At the HSE06 on r2SCAN+rVV10 geometries level, HfO2:La (Pca2₁, 6.25% cation-site substitution, 1.56% of O sites vacant for charge balance) (in-plane lattice fixed to the polar phase's (111) plane at -3% biaxial strain, most stable orientation of this phase, one Hf30La2O63 special quasirandom structure) (remark: not checked against measurements) shows a highest occupied state relative to that of the polar Pca2_1 film (anion alignment) of -0.01 eV and a conduction-band offset relative to the polar Pca21 film (anion-aligned) of 0.01 eV.